- the reaction CHNH2* → CHNH* + H* on Al/Sc-terminated Al3Sc(111): rev-vdW-DF2 (remark: not checked against measurements) reaction energy (each species adsorbed separately) -0.24 eV
- gaseous trimethylantimony (SbMe3), C atom (bonded to 3 H and Sb; one of 3 alike), isolated, in vacuum: RPBE ΔSCF on r²SCAN+rVV10 geometries (remark: its lab check passed, but lacked some of these elements) core-level C 1s binding energy (from the vacuum level, calibrated to one measured line) 289.73 eV, core-level C 1s binding-energy shift (relative to C bonded to 4 H in gaseous CH4) -1.11 eV
- gaseous SiF2(SMe), name: difluoro(methanethiolato)silicon: PBE0-D3(BJ)//ωB97X-D3(BJ) (remark: not checked against measurements) vertical ionization energy 8.85 eV, adiabatic ionization energy 7.62 eV, vertical electron affinity 1.28 eV, adiabatic electron affinity 2.08 eV, anion vertical detachment energy 2.80 eV
- rutile (TiO2), Pt_Ti center: DD-RSH-CAM distance from the Pt atom to its nearest neighbour, O (charge -1) 2.02 Å, displacement of the Pt atom from the lattice site (charge -1) 0.00 Å, distance from the Pt atom to its nearest neighbour, O (charge -2) 2.04 Å, displacement of the Pt atom from the lattice site (charge -2) 0.00 Å